Calculated properties

DFT-r2SCAN predicts that the tetragonal C1 Sb2 Ti4 (001) surface (space group I4/mmm) (thickness t = 14.0 Å) has a nearest-neighbor distance averaged over all atoms of 2.298 Å, a film thickness measured between the outermost atomic centers of 11.52 Å and a shortest interatomic distance of 2.006 Å.
DFT-r2SCAN predicts that the (100) surface of AuAsTe (space group C2/m) (5.7 Å film) has a nearest-neighbor distance averaged over all atoms of 2.489 Å, a film thickness measured between the outermost atomic centers of 5.135 Å and a shortest interatomic distance of 2.416 Å.
DFT-PBEsol predicts that a (110) film of MoP (about 8 Å thick, with N for the outermost P) has a nearest-neighbor distance averaged over all atoms of 2.158 Å, a separation of the outermost nuclei along the surface normal of 6.192 Å and a distance from a substituted site to the nearest host atom in the film of 1.957 Å.
DFT-r2SCAN gives the rhombohedral Ag1 Cu8 (10-11) surface (space group R-3) (thickness t = 7.6 Å) a nearest-neighbor distance averaged over all atoms of 2.469 Å, a film thickness measured between the outermost atomic centers of 6.799 Å and a shortest interatomic distance of 2.395 Å.
DFT-HSE06 predicts that the rhombohedral Pb4 S1 Se4 Sn1 (11-20) surface (space group R3m) (thickness t = 8.5 Å) has a nearest-neighbor distance averaged over all atoms of 2.788 Å, a film thickness measured between the outermost atomic centers of 6.740 Å and a shortest interatomic distance of 2.631 Å.
DFT-PBEsol predicts that a (001) film of Au1 Si1 Y1 (around 12 Å in thickness, indices relative to the ordered structure's axes, outermost Y exchanged for La) has a nearest-neighbor distance averaged over all atoms of 2.704 Å, a separation of the outermost nuclei along the surface normal of 10.89 Å and a distance from a substituted site to the nearest host atom in the film of 3.052 Å.
DFT-r2SCAN gives the (110) surface of IrPtNi3Al5 (space group P4mm) (4.1 Å film) a nearest-neighbor distance averaged over all atoms of 2.463 Å, a film thickness measured between the outermost atomic centers of 2.212 Å and a shortest interatomic distance of 2.414 Å.
DFT-r2SCAN predicts that the (10-10) surface of La4AsTe3 (space group R-3m) (3.8 Å film) has a nearest-neighbor distance averaged over all atoms of 3.044 Å, a film thickness measured between the outermost atomic centers of 5.405 Å and a shortest interatomic distance of 2.812 Å.
DFT-PBEsol gives the trigonal ordered Na0.5Li0.5BeP (11-20) surface (space group P-3m1) (thickness t = 9.1 Å) a nearest-neighbor distance averaged over all atoms of 2.313 Å, a film thickness measured between the outermost atomic centers of 7.430 Å and a shortest interatomic distance of 2.078 Å.
DFT-HSE06 gives the monoclinic ordered Mg0.5Cd0.25Zn0.25O (010) surface (space group Cm) (thickness t = 8.3 Å) a nearest-neighbor distance averaged over all atoms of 1.954 Å, a film thickness measured between the outermost atomic centers of 6.994 Å and a shortest interatomic distance of 1.873 Å.
DFT-HSE06 gives the (11-20) surface of LiNbO2 (space group R3m) (5.8 Å film) a nearest-neighbor distance averaged over all atoms of 1.951 Å, a film thickness measured between the outermost atomic centers of 4.228 Å and a shortest interatomic distance of 1.907 Å.
DFT-HSE06 predicts that the orthorhombic Ga1 O2 Tl1 (010) surface (space group Ima2) (thickness t = 12.0 Å) has a nearest-neighbor distance averaged over all atoms of 2.013 Å, a film thickness measured between the outermost atomic centers of 10.67 Å and a shortest interatomic distance of 1.738 Å.
DFT-HSE06 predicts that the gamma-MnO2 (001) surface (space group C2/m) (thickness t = 19.6 Å) (remark: not the ground state) has a nearest-neighbor distance averaged over all atoms of 1.858 Å, a film thickness measured between the outermost atomic centers of 19.57 Å and a shortest interatomic distance of 1.801 Å.
DFT-r2SCAN gives the hexagonal Ge1 Nb1 Ti1 (10-10) surface (space group P-62m) (thickness t = 5.9 Å) a nearest-neighbor distance averaged over all atoms of 2.609 Å, a film thickness measured between the outermost atomic centers of 4.349 Å and a shortest interatomic distance of 2.544 Å.
DFT-r2SCAN predicts that the tetragonal Hg1 S3 Sn2 (001) surface (space group I4/mmm) (thickness t = 17.7 Å) has a nearest-neighbor distance averaged over all atoms of 2.697 Å, a film thickness measured between the outermost atomic centers of 14.02 Å and a shortest interatomic distance of 2.600 Å.
DFT-HSE06 gives the trigonal Cr1 Li1 Se2 (10-10) surface (space group P-3m1) (thickness t = 9.5 Å) a nearest-neighbor distance averaged over all atoms of 2.538 Å, a film thickness measured between the outermost atomic centers of 8.375 Å and a shortest interatomic distance of 2.449 Å.